First-principles data

Crystal	Space group	Case	Method	Result
tetragonal Zn₂GeSiP₄	#82	-	r2SCANh	calculated energy gap 1.91 eV
Sr3Ga4O9	P-1	-	HSE06+D3	calculated direct gap Eg^dir 4.80 eV; calculated band gap including spin-orbit coupling 4.74 eV; density 4.82 g/cm³; decomposition energy ΔEd (compound minus competing phases) -3 meV per atom
(001)-oriented tetragonal MgPd₅Sb surface	#123	-	r²SCAN	surface energy γ 1.38 J/m²
orthorhombic MgZr₃O	#63	-	r²SCAN	elongation of the Wulff shape 1.05; particle flatness (Wulff model) 1.003; largest {hkl} Wulff area fraction 24 %; Wulff-averaged surface energy 1.62 J/m²; E_f of a 5 nm nanoparticle -0.896 eV atom⁻¹; sphericity of the Wulff shape 0.95
monoclinic Ag₂HgGeTe₂S₂	#5	Fe_Ge	the study of a defect (r2SCAN+rVV10, against HSE06's band edges)	ΔHf of the defect at EF = E_VBM + Eg/2 in its most favorable growth limit 1.06 eV
ZrCoP	Pnma	(112) surface, no spin	GGA-PBEsol	surface energy γ 2.32 J/m²
monoclinic Na₂Ba₆Si₄O₁₅	#14	-	HSE06	calculated energy gap 5.92 eV
tetragonal Hg₄Se₃S	#115	-	r²SCAN	magnetization M 0.00 μB/atom
hexagonal Hf₄GaAlC₂	#187	-	LDA	bulk elastic modulus 154 GPa
rhombohedral La₄TeS₃	#166	-	LDA	bulk elastic modulus 86 GPa
Ruddlesden-Popper SrNdCoO₄	#107	-	r2SCAN+U	volume 12.4 Å³ per atom
cubic ScNi	#221	-	r²SCAN	density 5.53 g/cm³; atomization energy per atom 4.81 eV atom⁻¹; total DOS at the Fermi energy 0.654 per eV per atom
(001)-oriented tetragonal BaMg₆Si₂ surface	#123	-	r²SCAN	E_vac − EF 1.98 eV
tetragonal BeZnSi₂As₄	#82	-	r²SCAN	volume 20.2 Å³ per atom
Ruddlesden–Popper Ba₃Zr₂O₇	-	-	DD-RSH-CAM with spin-orbit coupling	calculated energy gap 5.94 eV
orthorhombic Ba₂CdSe₃	#62	-	HSE06	HSE06 hole complexity factor 0.9; smallest principal hole effective mass (HSE06) 0.59 m_0; maximum effective mass of holes over all directions with the HSE06 hybrid functional 2.09 m_0; minimum vertical separation between the two highest valence bands near the VBM (HSE06) 0.10 eV; assured valence-band Fermi surface complexity factor Nv*K* from HSE06 0.9; assured hole DOS mass mdh calculated with the HSE06 hybrid functional 0.87 m_0